DFT results

Formula  Case  Theory  Remark  A_iso(¹⁷O) [MHz]  ¹⁷O hyperfine principal value (smallest in magnitude) [MHz]  ¹⁷O hyperfine tensor eigenvalue of second-largest magnitude [MHz]  ¹⁷O hyperfine coupling A_zz (largest-magnitude principal value) [MHz]
low-density non-crystalline InGaZnO4 (mass density 5.24 g/cm³)  O atom (neighbours Zn at 1.89 Å (which has 4 O), Zn at 2.02 Å (4 O), In at 2.15 Å (5 O), In at 2.17 Å (6 O); 2.45 Å from the defect) at interstitial H (charge 0; as H on metal; nearest metals Zn at 1.7 Å, Zn at 2.3 Å, Zn at 2.9 Å, Ga at 3.1 Å and In at 3.4 Å)  HSE06 on r2SCAN geometries  a learned potential made the glass; this form is never the stable one in HSE06  -50.7  -37.4  -37.6  -77.1